DFT results

ZnSe (R3m), (11-20) surface, 10.0 Å film / HISS / calculated VBM–CBM gap: 3.31 eV; vs measured: bulk ZnSe (F-43m): band gap = 2.58 eV (298 K, direct)
monoclinic In4SSe2Te3 (Cm), antimony substitutional on tellurium (site 1 of 3), 1 in every 9 substituted / DFT-LDA (remark: doubtful: it includes the strain energy of another functional's geometry) / substitution energy E_sub: 0.71 eV